- InGaZnO₄ in the amorphous state, In atom (bonded to 5 O; 3.45 Å from the defect) at an O vacancy with one H 2.1 Å away (charge -1; as H on metal; the missing O was bonded to 1 Ga and 2 Zn; the metals nearest to the vacant site are Zn at 1.4 Å, Ga at 1.6 Å, Zn at 2.8 Å, Zn at 3.4 Å and Zn at 3.6 Å): LAK on r²SCAN geometries (remark: such values missed their lab check, which had only other elements; a learned potential made the glass; metals trap two of the electrons, and in HSE06 such forms are almost never as stable as charge +1) ¹¹⁵In quadrupolar coupling constant C_Q -200 MHz
- amorphous In-Ga oxide (In:Ga = 2:1), In atom (bonded to 6 O; 3.62 Å from the defect) at interstitial H (charge -1; as H on metal; nearest metals In at 1.8 Å, In at 2.0 Å, In at 3.0 Å, In at 3.4 Å and Ga at 3.5 Å): r2SCAN (remark: such values missed their lab check, which had only other elements; a learned potential made the glass; usually not the lowest form at this charge; includes a lasting rearrangement of the glass) ¹¹⁵In quadrupolar coupling constant C_Q -174 MHz, ηQ 0.66
- non-crystalline In–Ga–Zn oxide with [In]:[Ga]:[Zn] = 5:1:3, In atom (bonded to 5 O; to 6 O without the defect; 3.87 Å from the defect) at an O vacancy (charge +2; the missing O was bonded to 2 In and 2 Zn; nearest metals In at 2.1 Å, Zn at 2.4 Å, In at 2.5 Å, Zn at 2.7 Å and Zn at 2.9 Å): r2SCAN (remark: such values missed their lab check, which had only other elements; a learned potential made the glass; includes a lasting rearrangement of the glass) ¹¹⁵In quadrupolar coupling constant C_Q 194 MHz, ηQ 0.28
- non-crystalline In–Ga–Zn oxide with [In]:[Ga]:[Zn] = 2:3:1, In atom (bonded to 5 O; 3.81 Å from the defect) at an O vacancy holding one H (charge +1; as H on metal; the missing O was bonded to 1 In and 2 Ga; nearest metals Ga at 1.8 Å, In at 1.9 Å, Ga at 2.8 Å, Ga at 3.3 Å and Ga at 3.4 Å): r2SCAN (remark: such values missed their lab check, which had only other elements; a learned potential made the glass) ¹¹⁵In quadrupolar coupling constant C_Q 201 MHz, ηQ 0.40
- non-crystalline In–Ga–Zn oxide with [In]:[Ga]:[Zn] = 2:1:3, In atom (bonded to 6 O; 2.69 Å from the defect) at interstitial H (charge +1; as a hydroxyl; nearest metals Zn at 2.5 Å, Zn at 2.5 Å, Zn at 2.6 Å, In at 2.7 Å and In at 3.2 Å): HSE06 on r²SCAN geometries (remark: such values missed their lab check, which had only other elements; a learned potential made the glass; includes a lasting rearrangement of the glass) ¹¹⁵In quadrupolar coupling constant C_Q 309 MHz
- non-crystalline In–Ga–Zn oxide with [In]:[Ga]:[Zn] = 5:1:6, In atom (with a share of the trapped electrons; neighbours O at 2.06, 2.13 and 2.15 Å; nearest metal In at 2.73 Å; 2.67 Å from the defect) at interstitial H (charge -1; as a hydroxyl; nearest metals Zn at 2.6 Å, In at 2.7 Å, Ga at 2.8 Å, Zn at 2.8 Å and In at 2.8 Å): r2SCAN (remark: such values missed their lab check, which had only other elements; a learned potential made the glass; it may ionize in a larger cell; metals trap two of the electrons, and in HSE06 such forms are almost never as stable as charge +1; the sign means little, as η is near 1) ¹¹⁵In quadrupolar coupling constant C_Q 229 MHz, ηQ 0.96
- non-crystalline In–Ga–Zn oxide with [In]:[Ga]:[Zn] = 4:1:1, In atom (with a share of the trapped electrons; neighbours O at 2.19, 2.22, 2.38 and 2.50 Å; nearest metal Ga at 2.70 Å; 1.72 Å from the defect) at an O vacancy holding one H (charge -1; as H on metal; the missing O was bonded to 2 In, 1 Ga and 1 Zn; nearest metals In at 1.7 Å, Ga at 1.8 Å, Zn at 2.3 Å, In at 2.5 Å and Zn at 3.8 Å): r2SCAN (remark: such values missed their lab check, which had only other elements; a learned potential made the glass; metals trap two of the electrons, and in HSE06 such forms are almost never as stable as charge +1) ¹¹⁵In quadrupolar coupling constant C_Q -228 MHz, ηQ 0.53
- amorphous In-Ga oxide (In:Ga = 3:1), In atom (bonded to 6 O; 2.57 Å from the defect) at interstitial H (charge -1; as a hydroxyl; nearest metals In at 2.4 Å, In at 2.6 Å, In at 2.8 Å, In at 2.8 Å and In at 3.5 Å): HSE06 on r²SCAN geometries (remark: such values missed their lab check, which had only other elements; a learned potential made the glass; it may ionize in a larger cell; metals trap two of the electrons, and in HSE06 such forms are almost never as stable as charge +1; includes a lasting rearrangement of the glass) ¹¹⁵In quadrupolar coupling constant C_Q 295 MHz